Task: estimate the DFT-PBEsol result for the 180° DW on (100) in o-Zr$_{0.75}$Hf$_{0.25}$O$_2$ (Pca21) (with the tetragonal pattern reversed and the polar layers in register, cations ordered with one Hf in each 12-atom cell) (remark: not checked against measurements; the functionals may have ended in unlike forms of the wall).
Answer: wall energy 233.5 mJ/m²